Calculated properties

Task: estimate the mBJ result for cubic Sr6N2BiSb (Fm-3m, No. 225).
Answer: mean electron effective mass 0.27 electron masses

Task: estimate the PBEsol result for trigonal Ag2CaS2 (P-3m1, No. 164) (external pressure of 5 GPa).
Answer: mean electron effective mass 0.17 electron masses

Task: estimate the HSE06 result for Rb3TaTe4 (I-43m).
Answer: mean electron effective mass 0.80 electron masses

Q: What does HSE06 give for tetragonal zirconium germanate (P4/nbm, No. 125)?
A: The mean electron effective mass is 1.12 electron masses.